DFT results

Au2Be (space group I4/mmm, No. 139) by optB86b-vdW -> density 15.58 g/cm³, energy above competing phases -8 meV/atom, states at Fermi level 0.25 per eV per atom
4H-barium ruthenium trioxide (space group P6_3/mmc, No. 194) by r²SCAN -> density 6.97 g/cm³, energy above competing phases -29 meV/atom, cohesive energy 5.42 eV/atom, states at Fermi level 0.33 per eV per atom
fcc nickel monohydride by r²SCAN -> density 7.96 g/cm³, energy above competing phases 6 meV/atom, cohesive energy 3.50 eV/atom, states at Fermi level 0.37 per eV per atom
AlSbO4 (aluminium antimonate) (space group I-4, No. 82) by r²SCAN -> density 3.08 g/cm³, energy above competing phases 282 meV/atom, cohesive energy 4.95 eV/atom
Zr3CuO (space group Cmcm) by r²SCAN -> density 7.14 g/cm³, energy above competing phases 8 meV/atom, cohesive energy 6.04 eV/atom, states at Fermi level 0.74 per eV per atom
AgHg2AlTe4 (space group I-42m, No. 121) by r2SCAN+rVV10 -> density 6.70 g/cm³, energy above competing phases 2 meV/atom, cohesive energy 2.58 eV/atom
YThCo4B4 (space group P4/mmm, No. 123) by r²SCAN -> density 8.18 g/cm³, energy above competing phases 0 meV/atom, cohesive energy 5.88 eV/atom, states at Fermi level 0.29 per eV per atom
GdHg3 (space group P6_3/mmc, No. 194) by r²SCAN -> density 13.23 g/cm³, energy above competing phases -34 meV/atom, cohesive energy 1.76 eV/atom, states at Fermi level 0.48 per eV per atom